Simulation summary

* LiFeF4 (space group Pnc2): r2SCAN calculated smallest direct band-gap energy Eg,dir 2.39 eV
* BaY2F8 (space group C2/m): DD-r2SCANH with spin-orbit coupling offset of the lowest direct gap above the band gap computed with DD-r²SCANH 0.07 eV